Task: estimate the ωB97M-V/SMD//B3LYP-D4 result for the aqueous reaction H2O + Ti(OH)3(OSi(OH)3) → Si(OH)4 + Ti(OH)4 (undissociated molecules at 1 mol/L in pure water, no explicit solvent) (remark: checked against only a few measurements).
Answer: free energy of reaction ΔG_r (T = 25 °C) 3.1 kJ mol⁻¹ and Δ_rE (electronic) 30.6 kJ mol⁻¹

Task: estimate the r2SCAN on r2SCAN+rVV10 geometries result for a surface O atom (bonded to Ga, Zn and In, and to Mo of the adsorbate; 1.9 Å below the adsorbate-free surface's top heavy atom) beside intact adsorbed MoO2Cl2 on bare a-InGaZnO4 surface (surface coverage 0.86 nm⁻²) (remark: one small patch, and a learned potential made the glass; partly dissociated, with a bond stretched by over 18%; at best metastable, as a reacted form is lower).
Answer: ground-state QTAIM charge of O -1.31 e and O Bader charge (core-hole state, incl. hole charge) -0.82 e

Q: What does harmonic transition-state theory on optB88-vdW//rev-vdW-DF2 give for the reaction TaHI4* → TaI4* + H* on Al-terminated Al3Ta(110) (remark: the same calculation in rev-vdW-DF2 missed its lab check on barriers)?
A: The log10 of the forward rate constant in s⁻¹ at 200 °C is 7.9, the log10 of the forward rate constant in s⁻¹ at 300 °C is 8.7, the log10 of the forward rate constant in s⁻¹ at 400 °C is 9.3 and the log10(k_rev/s⁻¹) at 300 °C, per site at unit coverages is 10.0.

Task: estimate the HSE06 (relaxed in HSE06) result for an O vacancy holding two H in amorphous In-Ga oxide (In:Ga = 2:1) (site-averaged) (remark: a learned potential made the glass; not checked against measurements; only 4 of 8 sites gave a value).
Answer: ΔE_fill per H from H2 gas, empty vacancy q = 0, filled vacancy q = 0, E_F at CBM (negative = energetically favourable) 0.16 eV

Q: What does r²SCAN give for interstitial H in amorphous In-Ga-Zn-O with an In:Ga:Zn atomic ratio of 2:3:1 (-1 charge state, H–In bond lengths 1.86 Å and 1.96 Å, shortest H···O distance 2.39 Å) (remark: a learned potential made the glass; this method's wavenumbers just missed their lab check)?
A: The maximum harmonic vibrational wavenumber of H is 1582 cm-1 and the net atomic charge of H from Bader analysis is -0.46 e.

Q: What does r2SCAN-D4//ωB97X-D3(BJ) give for the process CCl2(g) + e⁻ → CCl(g) + Cl⁺(g) + 2e⁻?
A: The minimum energy thermochemically required for the reaction at 0 K is 16.38 eV.

Q: What does HSE06-D3//r2SCAN+rVV10 give for NH3 on chlorinated monoclinic HfO2(-111) with 2.3 terminal and 6.9 bridging Cl per nm² (molecular adsorption, coverage 0.76 nm⁻²) (remark: not checked against measurements)?
A: The adsorption energy E_ads (negative = exothermic) is -0.67 eV.

Task: estimate the r²SCAN result for the coincidence interface of W(001) with TiN(001) (8:9 lattice match, 45° rotation, strains of -0.2% and -0.2% in TiN) (remark: an idealized interface; a lower structure may exist).
Answer: lowest formation energy of an interfacial W vacancy (against bulk W) 0.55 eV and lowest formation energy of an interfacial W interstitial (against bulk W) 0.88 eV

Task: estimate the optB88-vdW//r2SCAN+rVV10 result for the reaction MoCp2H2 → MoC10H10* + H* + H* (in which further bonds part too; MoCp2H2 = bis(cyclopentadienyl)dihydridomolybdenum) on W(110) (clean surface) (simulation cell cross-section 1.13 nm²) (remark: not checked against measurements; other bonds change too; the path is probably at a poor site).
Answer: energy change of reaction from isolated reactants to adsorbed products -3.67 eV

Q: What does vdW-DF2 give for atomic N adsorbed on Mo(110), with half a layer of O in threefold hollows (2×1) (coverage of 0.89 nm⁻²)?
A: The shortest N_ads–Mo_surf bond distance is 1.99 Å.

Task: estimate the r2SCAN+rVV10 result for HfO2:Al (Pca2₁, 6.25% cation-site substitution, 1.56% of O sites vacant for charge balance) (film orientation (111), +2% biaxial strain, Hf30Al2O63 simulation cell, one quasi-random structure) (remark: not checked against measurements).
Answer: cell parameter a 5.256 Å, lattice constant b 5.051 Å and lattice constant c 5.043 Å

Q: What does optB88-vdW//r2SCAN+rVV10 give for bis(cyclopentadienyl)ruthenium adsorbed on a full inhibitor layer of bis(dimethylamino)dimethylsilane (bound by SiMe2(NMe2)2 + H* → SiC4H12N* + C2H7N; 2.1 per nm²), less one molecule per cell, on a-SiO2 with an OH site density of 4.1 sites/nm² (simulation cell cross-section 1.45 nm²) (remark: not checked against measurements; one patch of a glass that a learned potential made; the reference layer relaxed to a lower form; the slab has a lower form)?
A: The molecular adsorption energy (negative if bound) is -0.96 eV.